{"formula": "Eu4AgAs", "sg": "Cmmm", "xc": "r2SCAN+D3(BJ)", "net magnetic moment μ [μ_B/atom]": 5.1}
{"formula": "Fe5CoTe6", "sg": "R-3", "xc": "PBEsol+SOC", "net magnetic moment μ [μ_B/atom]": 1.1}
{"formula": "Rh2Cu3", "sg": "R-3m", "case": "on the lattice of Au2Cu3", "xc": "r²SCAN", "net magnetic moment μ [μ_B/atom]": 0.4}
{"formula": "Li2CrOBr5", "sg": "Cm", "xc": "TM", "net magnetic moment μ [μ_B/atom]": 0.1}
{"formula": "AgRuAu2", "sg": "I-4m2", "xc": "r2SCAN+SOC", "net magnetic moment μ [μ_B/atom]": 0.6}
{"formula": "V3Al", "sg": "Pm-3n", "xc": "AM05", "net magnetic moment μ [μ_B/atom]": 0.2}
{"formula": "Ca2Fe4B4ON", "sg": "Cmmm", "xc": "optB88-vdW", "net magnetic moment μ [μ_B/atom]": 0.4}
{"formula": "ZrPtCoAl", "sg": "F-43m", "xc": "PBEsol+SOC", "remark": "not the ground state", "net magnetic moment μ [μ_B/atom]": 0.4}